Task: estimate the r2SCAN meta-GGA result for Nb-doped α-Ga2O3 (R-3c) with 6.25% of the Ga sites substituted (2.6×10²¹ cm⁻³) (periodic array of neutral dopants, at the undoped r2SCAN lattice, no spin-orbit coupling) (remark: not checked against measurements; dopant states pin the Fermi level, so the carrier count is an estimate).
Answer: magnetic moment per dopant 1.93 μB, magnetic moment on Nb 1.45 μB and magnetic moment on Nb's neighbors 0.06 μB

Task: estimate the r2SCAN meta-GGA result for heavily Al-doped diamond (Fd-3m, doping concentration 5.5 × 10²¹ cm⁻³, 3.12% of C lattice sites) (periodic array of neutral dopants, at the undoped r2SCAN lattice, site symmetry -43m) (remark: not checked against measurements; the moment in the relaxation may come from a coarse k-mesh).
Answer: magnetic moment per dopant 0.87 μB